Computed values

LAK on r2SCAN geometries run on amorphous oxide of In and Zn in the atomic ratio 1:2, Zn atom (bonded to 4 O; to 3 O without the defect; 3.69 Å from the defect) at an O vacancy holding one H (charge +1; as H on metal; the missing O was bonded to 2 In and 1 Zn; nearest metals Zn at 1.8 Å, In at 2.0 Å, In at 2.3 Å, In at 3.2 Å and Zn at 3.5 Å) (remark: such values missed their lab check; a learned potential made the glass) finished: ⁶⁷Zn NMR quadrupolar coupling parameter C_Q = 44.6 MHz
HSE06 on r2SCAN geometries run on amorphous oxide with a metal composition of In:Ga:Zn = 5:1:6, Zn atom (bonded to 5 O at 1.98 to 2.47 Å), melt-quench model no. 6, without defects (remark: such values missed their lab check; a learned potential made the glass) finished: ⁶⁷Zn NMR quadrupolar coupling parameter C_Q = -23.4 MHz
HSE06 on r2SCAN geometries run on amorphous oxide with a metal composition of In:Ga:Zn = 5:1:3, Zn atom (bonded to 4 O at 1.90 to 2.01 Å), melt-quench model no. 5, without defects (remark: such values missed their lab check; a learned potential made the glass) finished: ⁶⁷Zn NMR quadrupolar coupling parameter C_Q = -17.2 MHz
HSE06 on r2SCAN geometries run on amorphous oxide with a metal composition of In:Ga:Zn = 1:4:1, Zn atom (bonded to 5 O at 1.94 to 2.23 Å), melt-quench model no. 6, without defects (remark: such values missed their lab check; a learned potential made the glass) finished: ⁶⁷Zn NMR quadrupolar coupling parameter C_Q = 13.5 MHz
LAK on r2SCAN geometries run on amorphous oxide with a metal composition of In:Ga:Zn = 4:1:1, Zn atom (bonded to 4 O; 3.52 Å from the defect) at an O vacancy with one H 4.0 Å away (charge -1; as H on metal; the missing O was bonded to 4 In; the metals nearest to the vacant site are In at 1.7 Å, In at 1.9 Å, In at 2.0 Å, Zn at 3.7 Å and Ga at 3.8 Å) (remark: such values missed their lab check; a learned potential made the glass; metals trap two of the electrons, and in HSE06 such forms are almost never as stable as charge +1; the sign means little, as η is near 1) finished: ⁶⁷Zn NMR quadrupolar coupling parameter C_Q = -13.6 MHz
r2SCAN run on amorphous oxide of In and Zn in the atomic ratio 1:5, Zn atom (bonded to 5 O; 3.70 Å from the defect) at an O vacancy with one H 2.6 Å away (charge +1; as H on metal; the missing O was bonded to 1 In and 3 Zn; the metals nearest to the vacant site are Zn at 2.4 Å, Zn at 2.6 Å, Zn at 2.7 Å, In at 2.9 Å and Zn at 3.1 Å) (remark: such values missed their lab check; a learned potential made the glass; includes a lasting rearrangement of the glass) finished: ⁶⁷Zn NMR quadrupolar coupling parameter C_Q = -21.4 MHz, electric field gradient asymmetry parameter = 0.46
HSE06 on r2SCAN geometries run on amorphous oxide with a metal composition of In:Ga:Zn = 1:3:6, Zn atom (neighbours O at 1.89, 1.98, 2.01 and 2.48 Å; nearest metal Ga at 2.90 Å; 3.95 Å from the defect) at interstitial H (charge +1; as a hydroxyl; nearest metals Ga at 2.4 Å, Zn at 2.6 Å, Zn at 2.6 Å, Ga at 2.8 Å and Zn at 3.1 Å) (remark: such values missed their lab check; a learned potential made the glass) finished: ⁶⁷Zn NMR quadrupolar coupling parameter C_Q = 40.3 MHz, electric field gradient asymmetry parameter = 0.66
r2SCAN run on amorphous oxide of In and Zn in the atomic ratio 1:1, Zn atom (bonded to 4 O; 3.72 Å from the defect) at an O vacancy (charge +2; the missing O was bonded to 4 In; nearest metals In at 1.7 Å, In at 2.5 Å, In at 2.7 Å, In at 2.7 Å and Zn at 3.5 Å) (remark: such values missed their lab check; a learned potential made the glass; the structure isn't a minimum in HSE06) finished: ⁶⁷Zn NMR quadrupolar coupling parameter C_Q = -28.6 MHz, electric field gradient asymmetry parameter = 0.57
r2SCAN run on amorphous oxide of Ga and Zn in the atomic ratio 1:2, Zn atom (bonded to 4 O; 2.83 Å from the defect) at interstitial H (charge -1; as a hydroxyl; nearest metals Zn at 2.5 Å, Ga at 2.5 Å, Zn at 2.6 Å, Ga at 2.7 Å and Zn at 2.8 Å) (remark: such values missed their lab check; a learned potential made the glass; it may ionize in a larger cell; metals trap two of the electrons, and in HSE06 such forms are almost never as stable as charge +1) finished: ⁶⁷Zn NMR quadrupolar coupling parameter C_Q = 21.2 MHz, electric field gradient asymmetry parameter = 0.87
HSE06 on r2SCAN geometries run on amorphous Ga-Zn oxide (Ga:Zn = 1:1), Zn atom (bonded to 4 O; 3.78 Å from the defect) at interstitial H (charge -1; as H on metal; nearest metals Zn at 1.7 Å, Zn at 1.8 Å, Ga at 3.0 Å, Ga at 3.1 Å and Ga at 3.1 Å) (remark: such values missed their lab check; a learned potential made the glass; usually not the lowest form at this charge) finished: ⁶⁷Zn NMR quadrupolar coupling parameter C_Q = 34.6 MHz
r2SCAN run on amorphous oxide with a metal composition of In:Ga:Zn = 1:1:2, Zn atom (bonded to 4 O at 1.92 to 2.05 Å), melt-quench model no. 8, without defects (remark: such values missed their lab check; a learned potential made the glass) finished: ⁶⁷Zn NMR quadrupolar coupling parameter C_Q = -23.9 MHz, electric field gradient asymmetry parameter = 0.40
LAK on r2SCAN geometries run on amorphous oxide with a metal composition of In:Ga:Zn = 2:1:3, Zn atom (bonded to 4 O; 2.62 Å from the defect) at an O vacancy holding one H (charge +1; as H on metal; the missing O was bonded to 1 In and 2 Zn; nearest metals Zn at 1.8 Å, In at 2.0 Å, Zn at 2.6 Å, Zn at 3.4 Å and Zn at 3.4 Å) (remark: such values missed their lab check; a learned potential made the glass) finished: ⁶⁷Zn NMR quadrupolar coupling parameter C_Q = 27.2 MHz